Simulation summary

Q: What does r2SCAN give for Mn8Al (space group I4/mmm) (remark: doubtful)?
A: The magnetization M is 0.75 μB per atom.